Calculated properties

At the GGA-PBEsol level, the solute Ru on the (111) surface of Rh (Fm-3m) (unreconstructed, with the B step (close-packed, with a triangular microfacet), on the vicinal (332) surface with terraces 12.3 Å wide, one Ru per 8.0 Å of step, with Ru as an adatom on the terrace, in an fcc hollow) shows a height h above the ideal (unrelaxed) terrace of 1.63 Å and a minimum Ru-Rh distance of 2.32 Å.